Si-doped antipolar orthorhombic Pbca ZrO₂ with 6.25% of the cation sites occupied by Si, on a (001) polar-phase template at -1% epitaxial strain, in its own energetically favored orientation, one Zr₃₀Si₂O₆₄ quasirandom configuration by DFT (LDA) (remark: not checked against measurements) → min(apc, bpc, cpc) 4.954 Å, intermediate pseudocubic lattice parameter 5.025 Å, longest cell edge in the pseudocubic setting 5.184 Å
charge-compensated Co-doped HfO₂, space group Pbcn (No. 60), 9.38% cation-site doping, 4.69% of O sites vacant, unstressed, disorder represented by a single Hf₂₉Co₃O₆₁ quasirandom cell by DFT (r2SCAN) (remark: not checked against measurements) → min(apc, bpc, cpc) 4.896 Å, intermediate pseudocubic lattice parameter 5.229 Å, longest cell edge in the pseudocubic setting 5.730 Å
antipolar orthorhombic (Pbca) HfO2 with uncompensated vacancies on 6.25% of the O sites, stress-free, Hf32O60 cell by DFT (r2SCAN) (remark: not checked against measurements) → min(apc, bpc, cpc) 5.000 Å, intermediate pseudocubic lattice parameter 5.022 Å, longest cell edge in the pseudocubic setting 5.236 Å
P42/nmc-phase Hf₀.₅Zr₀.₅O₂ with 6.25% Y and 3.12% Ge cation substitution, compensated by vacancies on 1.56% of the O sites, unstressed, disorder represented by a single Zr₁₅Hf₁₄Y₂GeO₆₃ quasirandom cell by r²SCAN+rVV10 (remark: not checked against measurements) → min(apc, bpc, cpc) 5.083 Å, intermediate pseudocubic lattice parameter 5.083 Å, longest cell edge in the pseudocubic setting 5.158 Å
P42/nmc-phase Hf₀.₅Zr₀.₅O₂ whose cation sites are 3.12% Zn and whose O sites are 1.56% vacant, the vacancies compensating the dopant, on a (001) polar-phase template at 0% epitaxial strain, in its own energetically favored orientation, one Zr₁₆Hf₁₅ZnO₆₃ quasirandom configuration by r²SCAN+rVV10 (remark: not checked against measurements) → min(apc, bpc, cpc) 5.038 Å, intermediate pseudocubic lattice parameter 5.070 Å, longest cell edge in the pseudocubic setting 5.243 Å
tetragonal (P42/nmc) ZrO₂ doped with Ca on 3.12% of the cation sites, with compensating vacancies on 1.56% and uncompensated vacancies on 1.56% of the O sites, unstressed, disorder represented by a single Zr₃₁CaO₆₂ quasirandom cell by DFT (LDA) (remark: not checked against measurements) → min(apc, bpc, cpc) 5.036 Å, intermediate pseudocubic lattice parameter 5.039 Å, longest cell edge in the pseudocubic setting 5.099 Å
P42/nmc-phase HfO₂ whose cation sites are 18.8% Nd and whose O sites are 4.69% vacant, the vacancies compensating the dopant, unstressed, disorder represented by a single Hf₂₆Nd₆O₆₁ quasirandom cell by DFT (PBEsol) (remark: not checked against measurements; the tetragonal cell is distorted, and is tetragonal only on average; nearer to cubic than to tetragonal) → min(apc, bpc, cpc) 5.141 Å, intermediate pseudocubic lattice parameter 5.152 Å, longest cell edge in the pseudocubic setting 5.169 Å
aluminum- and fluorine-doped tetragonal HfO₂ (space group P42/nmc) with Al on 3.12% of the cation sites and F on 1.56% of the anion sites, unstressed, disorder represented by a single Hf₃₁AlO₆₃F quasirandom cell by DFT (PBEsol) (remark: not checked against measurements; the tetragonal cell is distorted, and is tetragonal only on average) → min(apc, bpc, cpc) 5.049 Å, intermediate pseudocubic lattice parameter 5.071 Å, longest cell edge in the pseudocubic setting 5.186 Å